DFT results

crystal; space group; system; theory; result
PdAu12Ag3; P4/mmm; neutral Ag vacancy (site 1 of 2), 32-atom cell; HSE; DOS within ~0.4 eV of EF 0.262 states/eV per atom
ScNiCu(110) surface; I4mm, no. 107; 6.8 Å film; HSE; DOS within ~0.2 eV of EF 0.401 states/eV per atom
VPt4; I4/m; -; PBEsol+DMFT; "largest long-lived d-shell local moment in the paramagnetic state 0.353 Bohr magnetons; instantaneous d-shell moment (maximum over sites) 1.921 Bohr magnetons; effective mass enhancement 1.106"
delta-Pd2Al3; -; -; EAM (force field); cell volume per atom 17.7 Å3/atom